Calculated properties

hydroxylated anatase TiO2 (001) facet with 4.7 singly coordinated OH groups per nm², Cl atom (bonded to Mo) of intact adsorbed MoO2Cl2, at a coverage of 0.78/nm²
functional: PBEsol ΔSCF on r2SCAN+rVV10 geometries
remark: its lab check passed, but had no case like this; the real surface's full reconstruction is left out
Cl 2p3/2 BE (vs. E_vac of the adsorbate-free surface, one-point calibration to experiment): 204.92 eV

rhombohedral LaAlO3 (R-3c), vacancy of Al next to a vacancy of O, charge -3, atom: Al with 5 O at 1.91 to 1.92 Å, 1.9 Å from the defect
functional: HSE06 ΔSCF on r2SCAN geometries
remark: such values missed their lab check, which had only other elements
Al 2p XPS chemical shift relative to the defect-free host: -1.12 eV

zirconium(III) nitride (Fm-3m, cubic), In_Zr center
functional: PBEsol on r2SCAN geometries
remark: not checked against measurements
In impurity formation energy, referenced to bulk In and bulk Zr: 5.34 eV

zirconium boride (P6/mmm, hexagonal), Ga diffusion by exchange with a vacancy, occupying the Zr lattice site, associated with a missing Zr atom
functional: optB86b-vdW on r2SCAN geometries
remark: not checked against measurements; activation energies built on it missed their lab check
migration energy in the (001) plane: 4.64 eV
upper bound on the migration barrier for three-dimensional diffusion: 8.54 eV
energy of the highest solute–vacancy exchange transition state above the lowest-energy solute–vacancy pair: 4.64 eV

pristine monoclinic HfO2(001), surface Hf atom (bonded to 4 O and 2 H, and to Si of the adsorbate; 0.8 Å below the adsorbate-free surface's top heavy atom) beside intact adsorbed trisilylamine, at a coverage of 0.95/nm²
functional: HSE06 ΔSCF on r2SCAN+rVV10 geometries
remark: its lab check passed, but had no case like this; the surface is metastable, as it has a lower form; at best metastable, as a reacted form is lower; a bond of the surface opens; less sure for a transition metal in a compound
binding energy offset of the hafnium 4f7/2 photoemission peak from the substrate's own peak: -0.14 eV

wurtzite-type AlN with magnesium substituted on 16.7% and zirconium on 16.7% of the cation sites, (0001)-oriented film at +1% biaxial strain, single Al32Mg8Zr8N48 special quasirandom structure, lowest unconstrained polarization-switching path found for 48 formula units
functional: LDA
remark: not checked against measurements
polarisation switching barrier: 54.7 meV per formula unit

carborundum (F-43m, cubic), Nb on Si's site at the C core of the Lomer edge dislocation, Burgers vector 1/2⟨110⟩, line along ⟨110⟩, glide plane (001), core structure: 5/7 ring, one defect per 12.3 Å of line
functional: r2SCAN
remark: this method missed its lab check in Si; the crystal between the cell's cores is strongly sheared
defect–dislocation binding energy for q = +1, positive for attraction: 1.35 eV

Zr–N bond scission in ZrF3-NHZr(OH)3 (oxidized Zr nitride surface cluster) by aqueous HF in the presence of H3O⁺, reactants plus 3 explicit H2O, preformed etchant complex conc. 1 M, incoming group attaches to the metal first
functional: ωB97M-V/SMD//B3LYP-D4
remark: this method missed its lab check; the metal has fewer neighbors than in many solids, so may react far more easily than its film; the metal may hold too few waters; ωB97M-V's barriers on metals are below measured ones; forms with a further bridge, which can be much lower, were left out
Δ‡G at 25 °C (greatest increase from the reactants or any preceding local minimum): 46.4 kJ mol⁻¹
log10 of the Eyring rate constant per bond (s⁻¹) at 25 °C and 1 M preassociated etchant: 4.7